Simulation summary

Q: What does LAK on r2SCAN geometries give for a Zn atom (bonded to 4 O; 3.31 Å from the defect) at interstitial H (charge +1; as a hydroxyl; nearest metals Zn at 2.5 Å, Zn at 2.5 Å, In at 2.7 Å, Ga at 3.0 Å and Ga at 3.0 Å) in amorphous InGaZnO4 (cooled at 270 K/ps) (remark: such values missed their lab check; a learned potential made the glass)?
A: The quadrupole coupling C_Q of ⁶⁷Zn is -16.9 MHz.

Task: estimate the r2SCAN meta-GGA result for the silicon-nitrogen pair (Si_Hf–N_O) in monoclinic hafnium(IV) oxide in No. 14 (charge -1, on the O site with 4 Hf at 2.14 to 2.25 Å, atom: Hf with 6 O at 2.07 to 2.27 Å and 1 N at 2.30 Å, 2.3 Å from the defect).
Answer: Bader charge of Hf (ground state) 2.63 e and change in the Bader charge of Hf (from the perfect crystal) -0.02 e

Task: estimate the PBEsol on r2SCAN geometries result for copper on the niobium site (Cu_Nb) in NbN (niobium(III) nitride) in No. 187 (remark: not checked against measurements).
Answer: solution energy (against bulk Cu and bulk Nb) 3.99 eV

Task: estimate the PBEsol ΔSCF on r2SCAN+rVV10 geometries result for a Cl atom (bonded to Si; one of 4 alike) of intact adsorbed Si2Cl6 on clean Ru(0001) (coverage 0.99 per nm²) (remark: not checked against measurements; at best metastable, as a reacted form is lower; a charge-transfer final state, so the main line may lie higher).
Answer: core-level Cl 2p3/2 binding-energy shift (relative to Cl bonded to Si in gaseous Si2Cl6, after adding the adsorbate-free surface's work function) -0.98 eV

Task: estimate the r2SCAN+rVV10//rev-vdW-DF2 result for splitting of CHNC(CH3)NC* into CH3C(N)NC* + CH* on the mixed aluminum/cobalt-terminated CoAl(110) surface (remark: the same calculation in rev-vdW-DF2 missed its lab check; the slab's lower magnetic state isn't used).
Answer: activation barrier from the adsorbed reactant 1.02 eV

Q: What does DD-PBE0 on HSE06 geometries give for Al on Si's site in 4H-SiC in P63mc (4H polytype, charge 0, spin 1/2, on the hexagonal site of Si, about C1 symmetry, nucleus: Si with 4 C at 1.86 to 1.90 Å, 1.86 Å from the atom with the most spin) (remark: the cell is far too small for this state; sensitive to the k-mesh; rough, as it's sensitive to the k-mesh; the isotropic part lacks core polarization)?
A: The isotropic ²⁹Si hyperfine coupling a is 11.6 MHz and the axial ²⁹Si hyperfine coupling b (A∥ = a + 2b) is -1.35 MHz.

Task: estimate the a collision-limit estimate on PBE0-D3(BJ) result for the gas-phase reaction Ta(GeH3)Cl4 → TaCl4 + GeH3 (remark: not checked against measurements).
Answer: log10 of an upper bound on the high-pressure rate constant in s⁻¹ (200 °C) -1.4, log10 of an upper bound on the high-pressure rate constant in s⁻¹ (300 °C) 1.9 and log10 of an upper bound on the high-pressure rate constant in s⁻¹ (400 °C) 4.2

Task: estimate the HSE06-D3(BJ)//r2SCAN+rVV10 with a ωB97M-V cluster correction result for the etch step (*O)2Si(CH3)2 + HF(g) + NH3(g) → (*O)2SiF(CH3) + CH4(g) + NH3(g) (HF replacing CH3, with NH3 as the proton's relay) on amorphous SiO2 with 4.1 Si-CH3 per nm² (at the Si that starts bonded to O at 1.64, O at 1.65, C at 1.84 and C at 1.85 Å, whose 1.84 Å bond breaks, 1.45 nm² cell) (remark: r2SCAN+rVV10 missed its lab check on barriers; a higher saddle may lie on the way; may include the release of crowding strain; one patch of a glass that a learned potential made; one site of one small amorphous model).
Answer: activation barrier (from the adsorbed state) 1.55 eV, transition-state energy (relative to the separated reactants) 0.53 eV and reverse barrier (from the adsorbed products) 2.86 eV

Task: estimate the dielectric-dependent range-separated hybrid r2SCAN result for Re on Mo's site beside O on S's site in free-standing monolayer 2H-MoS2 (remark: a charge is only barely stable).
Answer: most stable charge with Fermi level in mid gap 1 e, highest stable charge 1 e and lowest stable charge -1 e

Q: What does HSE06 hybrid DFT give for Ge on Dy's site in Dy2O3 in Ia-3 (on the 8a site with 6 O neighbours at a mean 2.28 Å, with the pure elements as reservoirs) (remark: the guest's 4f shell is frozen; not checked against measurements)?
A: The formation energy with Fermi level in mid gap is 5.67 eV, the most stable charge with Fermi level in mid gap is 1 e, the formation energy with Fermi level at valence band top (charge +1) is 2.93 eV and the formation energy with Fermi level at valence band top (charge -1) is 10.50 eV.

Task: estimate the PBE0-D3(BJ)/SMD//B3LYP-D4 result for the aqueous reaction H2SO4 + Ga(OH)2(NHGa(OH)2(H2O))(H2O) → S(O)2(OH)(OGa(OH)2(H2O)) + Ga(OH)2(NH2)(H2O) (undissociated molecules at 1 mol/L in pure water, no explicit solvent) (remark: checked against only a few measurements).
Answer: Gibbs energy of reaction at 25 °C -64.2 kJ/mol

Task: estimate the LAK on r2SCAN geometries result for a Zn atom (bonded to 4 O; 3.99 Å from the defect) (the higher in coupling of 2 such) at interstitial H (charge -1; as H on metal; nearest metals Zn at 1.6 Å, Zn at 1.7 Å, Zn at 2.7 Å, Zn at 2.7 Å and Zn at 2.8 Å) in In-Zn-O in the amorphous phase (In:Zn at. ratio 1:5) (remark: such values missed their lab check; a learned potential made the glass; usually not the lowest form at this charge).
Answer: quadrupole coupling C_Q of ⁶⁷Zn 23.9 MHz

Q: What does ωB97M-V//r2SCAN+rVV10 give for the ligand transfer Cl* + HCOOH → HCOO* + HCl, which hands HCOO to a top Zn atom (originally bonded to 4 Cl) on ZnCl2(100) (δ polymorph) (1.82 nm² cell) (remark: not checked against measurements)?
A: The adsorption energy before reaction (negative if bound) is -0.47 eV, the reaction energy (from the separated reactants to the separated products) is 0.23 eV, the reaction energy (from the separated reactants to the adsorbed products, before desorption) is -0.01 eV and the desorption energy of the gaseous product is 0.24 eV.

Q: What does CCSD(T)//ωB97X-D3(BJ) give for the GeH2F + H⁻ channel of DEA to gaseous GeH3F (remark: not checked against measurements)?
A: The thermochemical threshold energy at 0 K is 2.91 eV.

Task: estimate the DD-RSH-CAM result for Cr on In's site in zinc-blende InAs in F-43m (remark: this method missed its lab check).
Answer: highest stable charge 0.00 e and lowest stable charge -1 e

Task: estimate the ωB97M-V/C-PCM//B3LYP-D4 result for the aqueous cleavage of the Si-N bond of Si(NH2)3-NHSiH3 (a cluster model of silicon nitride) by water (helped by acetic acid) (3 further explicit waters, etchant at 1 mol/L, associative path) (remark: this method missed its lab check; the change with temperature is unreliable; ωB97M-V's Si-N barriers are far below those from measured etch rates).
Answer: log10 of the Eyring rate per bond in s⁻¹ (80 °C, 1 mol/L of etchant) 4.4

Q: What does HSE06 hybrid DFT give for a nitrogen interstitial defect (N_i) in GeAsSe in No. 52 (remark: a lower state may be missing; this method missed its lab check)?
A: The transition level above valence band (+1/0) is 0.67 eV, the transition level below conduction band (+1/0) is 1.64 eV, the transition level above valence band (0/-1) is 1.59 eV and the transition level below conduction band (0/-1) is 0.72 eV.

Q: What does DFT (PBEsol) give for a carbon interstitial defect (C_i) in ZrAl in No. 63 (remark: not checked against measurements)?
A: The formation energy relative to that of C's most stable site (extreme Zr-rich limit, where a native defect costs no energy) is 0.00 eV, the formation energy relative to that of C's most stable site (extreme Al-rich limit, where a native defect costs no energy) is 0.00 eV and the formation energy relative to that of C's most stable site (chemical potentials midway between their two extremes) is 0.00 eV.

Task: estimate the r2SCAN meta-GGA result for an O atom (bonded to 1 Ga and 2 Zn; 3.21 Å from the defect) at an O vacancy (charge +2; the missing O was bonded to 1 Ga and 2 Zn; nearest metals Zn at 2.5 Å, Zn at 2.5 Å, Ga at 2.9 Å, Ga at 3.1 Å and Ga at 3.4 Å) in amorphous Ga-Zn oxide (Ga:Zn = 1:2) (remark: such values missed their lab check; a learned potential made the glass; includes a lasting rearrangement of the glass).
Answer: quadrupole coupling C_Q of ¹⁷O -4.79 MHz and field-gradient asymmetry η 0.68

Task: estimate the LAK ΔSCF on r2SCAN geometries result for a Ga atom (neighbours O at 1.88, 1.92, 1.96 and 1.97 Å; H at 1.86 Å; nearest metal In at 3.01 Å; 1.86 Å from the defect) at an O vacancy holding one H (charge +1; as H on metal; the missing O was bonded to 3 In and 1 Ga; nearest metals Ga at 2.0 Å, In at 2.3 Å, In at 2.4 Å, In at 2.5 Å and In at 2.9 Å) in amorphous In-Ga-Zn oxide (In:Ga:Zn = 3:1:1) (remark: not checked against measurements; a learned potential made the glass; without the cell's charged background, about 0.2 eV higher per unit of positive charge).
Answer: core-level Ga 2p binding-energy shift (relative to its element's mean in the defect-free film) 0.34 eV

Task: estimate the r2SCAN meta-GGA result for an In atom (with a share of the trapped electrons; neighbours O at 2.12, 2.16, 2.18, 2.25 and 2.48 Å; nearest metal In at 2.74 Å; 5.03 Å from the defect) at interstitial H (charge -1; as a hydroxyl; nearest metals In at 2.6 Å, Zn at 2.6 Å, In at 2.7 Å, In at 2.8 Å and Zn at 2.9 Å) in non-crystalline In–Ga–Zn oxide with [In]:[Ga]:[Zn] = 10:1:1 (remark: not checked against measurements; a learned potential made the glass; it may ionize in a larger cell; metals trap two of the electrons, and in HSE06 such forms are almost never as stable as charge +1; without the cell's charged background, about 0.2 eV higher per unit of positive charge; with the core hole its sign may differ).
Answer: initial-state In 1s binding-energy shift (relative to its element's mean in the defect-free film) -0.15 eV and initial-state In 1s binding-energy shift (relative to the same atom without the defect) -0.17 eV

Task: estimate the r2SCAN meta-GGA result for Cu in solid solution in Ti (titanium) in No. 194 (remark: this method missed its lab check on differences between solutes).
Answer: equilibrium activation energy of diffusion by vacancies, from its most stable site 3.17 eV

Q: What does rev-vdW-DF2//r2SCAN+rVV10 give for the reaction Ru(tmm)(CO)3 → Ru(tmm)(CO)2* + CO (Ru(tmm)(CO)3 = tricarbonyl(trimethylenemethane)ruthenium) at a full inhibitor layer of benzenethiol (bound by PhSH + NH2* → C6H5S* + NH3; 3.4 per nm²), less one molecule per cell, on amorphous Si3N4 surface with 4.3 NH2 nm⁻² and 4.3 NH nm⁻² (1.16 nm² cell) (remark: not checked against measurements; its edge-sharing tetrahedra may be unusually reactive; one patch of a glass that a learned potential made; the slab has a lower form)?
A: The reaction energy (from the separated reactants to the adsorbed products) is 1.07 eV and the reaction energy (from the separated reactants to the separated products) is 1.21 eV.

Task: estimate the B2GP-PLYP-D3(BJ)//ωB97X-D3(BJ) result for dissociative attachment of a free electron to an isolated MgS molecule producing Mg and S⁻ (remark: not checked against measurements).
Answer: thermochemical threshold energy at 0 K 0.08 eV